The reaction Ru(cymene)(chd·H)* + H2 → RuH(cymene)* + chd·H2 on Si(100)-(2×1), with one H on each dimer atom, carrying the product of Si-H* + Ru(cymene)(chd) → Si-Ru(cymene)(chd·H)* (1.18 nm² slab cell, gas phase at 10 Pa) was studied in transition-state theory on optB88-vdW//r2SCAN+rVV10 (remark: not checked against measurements; a lower path may exist; the precursor's own reaction is doubtful; the saddle may be that of another motion), where its Arrhenius activation energy for reaction from the adsorbed state (250 °C) equals 0.98 eV, its log10 k_fwd (k_fwd in s⁻¹, adsorbed reactant) at 250 °C equals 2.8, its base-10 logarithm of the reverse rate coefficient in s⁻¹ at 250 °C equals 5.0 and its log10 of the reactive sticking coefficient at 250 °C equals -9.0.
The reaction Si-H* + MoO2Cl2 → Si-Cl* + MoHO2Cl on Si₀.₅Ge₀.₅(100)-(2×1):H (1 H per dimer atom) (1.22 nm² periodic slab model) was studied in HSE06-D3(BJ)//r2SCAN+rVV10 (remark: not checked against measurements; one random arrangement of the alloy), where its final-state energy with products adsorbed, relative to reactants at infinite separation equals -0.23 eV, its ΔE_rxn (separated reactants → separated products) equals 0.39 eV and its desorption energy of the gaseous by-product equals 0.62 eV.
Within rev-vdW-DF2//r2SCAN+rVV10, the reaction Ru(EtCp)2 → C14H17Ru* + H* (by C-H scission, on the surface's metal atoms; Ru(EtCp)2 = bis(ethylcyclopentadienyl)ruthenium) at a full inhibitor layer of aniline (bound by aniline → C6H6N* + ½ H2; 3.9 per nm²) on (2×1) oxygen-covered Mo(110) surface (½ ML in threefold sites) (1.82 nm² periodic slab model) (remark: not checked against measurements) is found to have a transition-state energy referenced to the reactants at infinite separation of 2.66 eV, a surface reaction barrier starting from the adsorbed state of 3.27 eV, a shift of the transition-state energy by the inhibitor, inhibited less uninhibited surface, each at its best site of 2.89 eV and a final-state energy with products adsorbed, relative to reactants at infinite separation of 2.21 eV.
The reaction [C8H17S]* + MoCl5 → Cl* + [C8H17S]MoCl4 at a full inhibitor layer of 1-octanethiol (bound by OctSH → C8H17S* + ½ H2; 6.1 per nm²) on bare (110) face of tungsten (1.48 nm² slab cell, gas phase at 10 Pa) was studied in transition-state theory on r2SCAN+rVV10 (remark: not checked against measurements; other bonds change too; the separated products may be too high; with estimated vibrations), where its −kB d ln k_des/d(1/T) of the gaseous product at 400 °C equals 1.31 eV, its log10(ν_des / s⁻¹) of the gaseous product at 400 °C equals 20.8 and its common logarithm of k_des in s⁻¹ for the volatile product at 400 °C equals 11.1.
(cyclopentadienyl)indium adsorbed on a full inhibitor layer of butanethiol (bound by BuSH → C4H9S* + ½ H2; 5.6 per nm²), less one molecule per cell, on bare TiN(100) (1.78 nm² cell) was studied in transition-state theory on optB88-vdW//r2SCAN+rVV10 (remark: not checked against measurements; its electronic state is in doubt; the reference layer relaxed to a lower form; with estimated vibrations), where its log10 of the molecular desorption rate constant in s⁻¹ at 150 °C equals 11.4, its log10 of the molecular desorption rate constant in s⁻¹ at 250 °C equals 12.3 and its log10 of the molecular desorption rate constant in s⁻¹ at 350 °C equals 12.9.
Within transition-state theory on optB88-vdW//r2SCAN+rVV10, the reaction [C6H6N]* + HfCl4 → Cl* + [C6H6N]HfCl3 at a full inhibitor layer of aniline (bound by aniline + OH* → C6H6N* + H2O; 4.6 per nm²), less one molecule per cell, on hydroxylated m-HfO₂(1̄11) (2.3 terminal OH/nm², 2.3 bridging OH/nm²) (1.31 nm² slab cell, gas phase at 10 Pa) (remark: not checked against measurements; from a constrained structure, not a true saddle; the top may be a constrained point on the way into the layer; with estimated vibrations) is found to have a log10 of the net turnover frequency in s⁻¹ at 150 °C, neglecting competing reactions of -0.9, a log10 of the net turnover frequency in s⁻¹ at 250 °C, neglecting competing reactions of -0.8 and a log10 of the net turnover frequency in s⁻¹ at 350 °C, neglecting competing reactions of -0.9.
The reaction O-H* + LaCp3 → O-La(C5H5)2* + CpH (LaCp3 = tris(cyclopentadienyl)lanthanum) at a full inhibitor layer of (dimethylamino)trimethylsilane (bound by SiMe3(NMe2) + H* → SiC3H9* + C2H7N; 2.8 per nm²), less one molecule per cell, on non-crystalline SiO₂ with 4.1 surface OH groups per square nanometer (1.45 nm² periodic slab model) was studied in ωB97M-V//r2SCAN+rVV10 (remark: not checked against measurements; one patch of a glass that a learned potential made; the slab has a lower form), where its transition-state energy referenced to the reactants at infinite separation equals -0.32 eV, its surface reaction barrier starting from the adsorbed state equals 0.88 eV, its shift of the transition-state energy by the inhibitor, inhibited less uninhibited surface, each at its best site equals 0.48 eV, its final-state energy with products adsorbed, relative to reactants at infinite separation equals -0.92 eV and its ΔE_rxn (separated reactants → separated products) equals -0.46 eV.
MoCl5 adsorbed on a full inhibitor layer of butanethiol (bound by BuSH → C4H9S* + ½ H2; 7.0 per nm²), less one molecule per cell, on bare (111) face of rhodium (0.99 nm² periodic slab model) was studied in r2SCAN+rVV10 (remark: r2SCAN+rVV10's magnetism here may be an artefact; the adsorbed precursor is ionized, so this holds only at about one per cell; the reference layer relaxed to a lower form), where its d_min(Cl_molecule–H_inhibitor) equals 2.75 Å, its height of the precursor's Mo relative to the undisturbed layer's topmost non-H atom equals 2.8 Å and its Q_Bader(adsorbate) equals -0.53 e.
Within r2SCAN+rVV10, bis(ethylcyclopentadienyl)ruthenium adsorbed on a full inhibitor layer of butylphosphonic acid (bound by BuPO3H2 → PC4H10O3* + ½ H2; 5.4 per nm²) on bare (0001) face of cobalt (1.47 nm² periodic slab model) (remark: not checked against measurements) is found to have a molecular adsorption energy (negative if bound) of -0.49 eV.
The reaction [C4H9S]* + Ru(EtCp)(NC4H4) → EtCp* + [C4H9S]Ru(NC4H4) (Ru(EtCp)(NC4H4) = (ethylcyclopentadienyl)(pyrrolyl)ruthenium) at a full inhibitor layer of butanethiol (bound by BuSH → C4H9S* + ½ H2; 6.1 per nm²) on bare (111) face of copper (1.48 nm² periodic slab model) was studied in optB88-vdW//r2SCAN+rVV10 (remark: not checked against measurements; a structure isn't fully relaxed; a surface atom is drawn up, over an unknown barrier; an inhibitor lifts off the surface, over an unknown barrier; from a constrained structure, not a true saddle), where its transition-state energy referenced to the reactants at infinite separation equals 3.60 eV and its surface reaction barrier starting from the adsorbed state equals 4.16 eV.
Within transition-state theory on ωB97M-V//r2SCAN+rVV10, bis(ethylcyclopentadienyl)ruthenium adsorbed on a full inhibitor layer of 1,2-ethanedithiol (bound by ethanedithiol + NH2* → C2H5S2* + NH3; 3.4 per nm²), less one molecule per cell, on amorphous Si₃N₄ with 4.3×10¹⁴ cm⁻² NH₂ and 4.3×10¹⁴ cm⁻² NH (1.16 nm² slab cell, gas phase at 10 Pa) (remark: not checked against measurements; one patch of a glass that a learned potential made; the reference layer relaxed to a lower form; the slab has a lower form; with estimated vibrations) is found to have a log10 of the fractional coverage of physisorbed or chemisorbed intact molecules in equilibrium with the gas at 250 °C, not counting reactions of -5.9.
The reaction Ru(EtCp)* + H2 → RuH* + EtCpH on amorphous MoO3 with 4.1 OH per nm² (a model of molybdenum's native oxide), carrying the product of O-H* + Ru(EtCp)(dmpd) → O-Ru(EtCp)* + Hdmpd (1.46 nm² cell) was studied in optB88-vdW//r2SCAN+rVV10 (remark: not checked against measurements; from a constrained structure, not a true saddle; one patch of a glass that a learned potential made; the precursor's own reaction is doubtful), where its surface reaction barrier starting from the adsorbed state equals 1.07 eV and its transition-state energy referenced to the reactants at infinite separation equals 0.93 eV.
Within transition-state theory on optB88-vdW//r2SCAN+rVV10, bis(cyclopentadienyl)dimethylhafnium adsorbed on a full inhibitor layer of acetic acid (bound by AcOH → C2H3O2* + ½ H2; 7.6 per nm²), less one molecule per cell, on bare (0001) face of ruthenium (1.57 nm² slab cell, gas phase at 10 Pa) (remark: not checked against measurements; with estimated vibrations) is found to have a log10 of the fractional coverage of physisorbed or chemisorbed intact molecules in equilibrium with the gas at 250 °C, not counting reactions of -8.6.
The reaction [C6H5N]H* + InCp → [C6H5N]In* + CpH (InCp = (cyclopentadienyl)indium) at a full inhibitor layer of aniline (bound by aniline + OH* → C6H6N* + H2O; 4.5 per nm²), less one molecule per cell, on non-crystalline Al₂O₃ with 7.2 surface OH groups per square nanometer (1.11 nm² periodic slab model) was studied in r2SCAN+rVV10 (remark: one patch of a glass that a learned potential made; the slab has a lower form), where its length of the reacting H–C bond in the transition-state structure equals 1.32 Å, its length of the reacting In–N bond in the transition-state structure equals 2.37 Å, its length of the reacting N–H bond in the transition-state structure equals 1.52 Å, its transition-state In···C separation, minimum of 5 reacting pairs equals 2.70 Å and its maximum reacting In-C separation at the transition state among 5 equals 3.63 Å.
The initial uptake of tetrakis(tert-butoxo)hafnium with no inhibitor on bare Cu(111) vs. amorphous Si₃N₄ with 4.3 F and 4.3 NH per nm² (gas-phase precursor at a pressure of 10 Pa) was studied in transition-state theory on r2SCAN+rVV10 (no better than guessing on published processes) (remark: this method missed its lab check on sticking probabilities; first steps on ideal surfaces, not a film's selectivity; one patch of a glass that a learned potential made; the limits are for a further step that takes 1 s or no time; the slab has a lower form; this approach missed its lab check on selectivity), where its lower-bound estimate of lg[R(Cu(111))/R(fluorinated Si₃N₄)], T = 350 °C equals 0.8 and its upper-bound log10 uptake-rate ratio, Cu(111) to fluorinated Si₃N₄, at 350 °C equals 4.5.
Within r2SCAN+rVV10, the reaction C5H13O2Si* + H2 → C5H14O2Si + H* at a full inhibitor layer of trimethoxy(propyl)silane (bound by Si(nPr)(OMe)3 + H* → SiC5H13O2* + CH4O; 2.0 per nm²) on model native oxide of W: a-WO₃, 4.1 OH nm⁻² (1.46 nm² periodic slab model) (remark: this method missed its lab check on layers' densities and losses; one patch of a glass that a learned potential made) is found to have a final-state energy with products adsorbed, relative to reactants at infinite separation of 1.17 eV, a ΔE_rxn (separated reactants → separated products) of 2.08 eV and a desorption energy of the gaseous by-product of 0.90 eV.